Q: What does HISS give for the Fr₂ThI₆ (101̄0) surface (P3̄m1) (7.3 Å thick film)?
A: The electron affinity (EA) is 2.08 eV.

Q: What does LDA give for the TaRh₂Ni (100) surface (I4/mmm) (7.7 Å thick film)?
A: The WF is 4.92 eV.

Q: What does PBEsol give for the AgCu₄Al₂ (100) surface (I4/mmm) (7.5 Å thick film)?
A: The WF is 4.19 eV.

Q: What does HISS give for palladium replacing molybdenum in beta-MoB₂ (R3̄m) (12.5% Pd-doped)?
A: The mean density of states in a window of roughly ±0.4 eV centred on EF is 0.257 states/eV per atom.

Q: What does HSE06 give for a neutral rhodium vacancy in SrMgRh₄ (F4̄3m) (simulation box of 24 atoms)?
A: The mean density of states in a window of roughly ±0.4 eV centred on EF is 0.549 states/eV per atom.

Task: estimate the r²SCAN+rVV10 result for strontium replacing barium in BaPbSn₂O₆ (Pmm2) (site fraction 1/4).
Answer: energy of substitution 0.10 eV

Q: What does r²SCAN+D3(BJ) give for the (100) surface of CaBiO2I (I4mm) (8.0 Å film)?
A: The calculated bandgap is 2.69 eV.

Task: estimate the PBEsol result for a neutral native sulfur interstitial in rock-salt NpS (S-rich case, periodic cell with 32 atoms) (remark: doubtful).
Answer: E_f 1.46 eV

Task: estimate the r²SCAN result for silver replacing rhodium (next to 10 Ir and 2 Rh) in Ir₅Rh₃ (Cmmm) (site fraction 1/12).
Answer: energy of substitution 1.68 eV

Task: estimate the r²SCAN result for phosphorus replacing nitrogen (site 4 of 4) in Hf₂Ti₅N₇ (R3̄m) (4.76% P-doped).
Answer: unit-cell parameter a 3.092 Å, unit cell dimension c 52.79 Å, average bond length at the dopant site (6 nearest neighbors) 2.362 Å and ΔV_atom/V_atom 2.919 %

Q: What does r²SCAN+rVV10 give for a neutral P-on-S antisite in Cs3PS3 (R3m) (28-atom cell) (remark: doubtful)?
A: The calculated widest DOS gap near the Fermi level EF is 1.218 eV.

Q: What does rev-vdW-DF2 give for the ZrPdAg (110) surface (I4mm) (7.4 Å thick film)?
A: The mean density of states in a window of roughly ±0.2 eV centred on EF is 0.688 states/eV per atom.

Task: estimate the r²SCAN result for BaPtZnIn (R3m).
Answer: mean density of states in a window of roughly ±0.4 eV centred on EF 0.510 states/eV per atom

Task: estimate the SOGGA result for Sn substituting for Pb (site 2 of 2) in Cs3RbCd2Pb2 (Pm) (1 in 8) (remark: doubtful: it includes the strain energy of another functional's geometry).
Answer: energy of substitution -0.25 eV

Task: estimate the mTASK result for Nb substituting for Re in SrReO3 (C2/m) (1 in 6).
Answer: total spin magnetic moment of the cell 2.003 μB and largest local spin magnetic moment μ_spin 1.314 μB

Task: estimate the r²SCAN-L result for arsenic replacing iridium in A15 Nb₃Ir (site fraction 1/8) (remark: doubtful: it includes the strain energy of another functional's geometry).
Answer: energy of substitution 0.68 eV

Task: estimate the PBEsol result for Zn₄P₂BrCl (I4̄).
Answer: average electron effective mass 0.17 mₑ

Task: estimate the LDA result for Si₅C (Cmc2₁).
Answer: mean density of states in a window of roughly ±0.4 eV centred on EF 0.081 states/eV per atom

Task: estimate the HSE06+D3(BJ) result for Hf₂TaS₃Se₃ (R3).
Answer: mean density of states in a window of roughly ±0.2 eV centred on EF 0.340 states/eV per atom

Q: What does PBEsol give for tellurium replacing phosphorus (4-fold site) in LiP (P2₁/c) (site fraction 1/32)?
A: The total spin magnetic moment of the cell is 1 μB and the largest local spin magnetic moment μ_spin is 0.192 μB.

Q: What does r²SCAN+SOC give for Cs2TaBr2Cl2I2 (Fmmm)?
A: The volume is 37.7 Å^3/atom.

Q: What does SCAN+rVV10 give for RaI₂Br₂ (P1) (remark: doubtful: it includes the strain energy of another functional's geometry)?
A: The ΔEf is -1.60 eV atom⁻¹.

Q: What does LDA give for boron replacing silicon (site 5 of 8) in Si₈Ge₃Sn₅ (P1) (site fraction 1/16) (remark: doubtful: it includes the strain energy of another functional's geometry)?
A: The energy of substitution is 0.71 eV.

Q: What does SCAN+rVV10 give for lead replacing manganese in Sr₂Mn₂O₅ (Pbam) (site fraction 1/8) (remark: not the ground state; doubtful: it includes the strain energy of another functional's geometry)?
A: The energy of substitution is 3.76 eV.

Task: estimate the r²SCAN result for Ta₃TiCu₃ (P6̄m2).
Answer: incompressibility 184 GPa

Q: What does optPBE-vdW give for the (001) surface of Rb2MgCl2Br2 (I4/mmm) (8.4 Å film)?
A: The calculated bandgap is 4.21 eV.

Task: estimate the LDA result for a nanosheet of ZrTeS₄ (P2/m) (2 ML).
Answer: electron affinity (EA) 5.08 eV

Task: estimate the PBEsol result for Ba₂SrS₃ (Immm) (remark: doubtful).
Answer: average electron effective mass 0.42 mₑ

Task: estimate the PBEsol result for a (110) slab of CaHg (around 10 Å in thickness).
Answer: WF 3.28 eV

Q: What does r²SCAN+rVV10 give for magnesium replacing vanadium in pyrochlore Y₂V₂O₇ (site fraction 1/8)?
A: The energy of substitution is 0.53 eV.

Q: What does r²SCAN+D3(BJ)-ATM give for the Mg₂GeSiN₄ (010) surface (Pmn2₁) (11.4 Å thick film)?
A: The electron affinity (EA) is 2.10 eV.

Task: estimate the r²SCAN result for Mn₂Ge (Fmmm) (remark: doubtful: the average over energy may be far from the value at the Fermi level itself, and can even change the other way).
Answer: mean density of states in a window of roughly ±0.4 eV centred on EF 0.652 states/eV per atom